{"formula": "AgBi2SbTe4", "sg": "I4/mmm", "xc": "DFT (PBEsol)", "density of states within about 0.4 eV of the Fermi level [states/eV per atom]": 0.478, "highest zone-centre vibration of the computed cell [cm⁻¹]": 125.4}
{"formula": "IrLa2Pd", "sg": "Fm-3m", "case": "(110) facet, 5.0 Å thick layer", "xc": "r2SCAN meta-GGA", "surface energy [J/m²]": 0.71}
{"formula": "AlBInP3", "sg": "Imm2", "case": "(010) facet, 7.4 Å thick layer", "xc": "HSE06 hybrid DFT", "theoretical band gap [eV]": 0.36}
{"formula": "CoMg2RhSb2", "sg": "Ibam", "xc": "MACE-MPA-0 (machine-learned potential)", "volume [Å³ per atom]": 19.0}